Computed values

compound; space group; method; first-order pressure coefficient of the electronic gap [meV/GPa]; computed band-gap deformation potential dE_g/d ln V [eV]; computed change in the smallest direct energy gap per unit volumetric strain [eV]; normalized volume derivative of the magnetic moment, (V/M)(dM/dV); bulk modulus of elasticity [GPa]
AlO4W; P2_1/c; r2SCAN+U; -6.1; 1.47; 2.53; 0.27; 241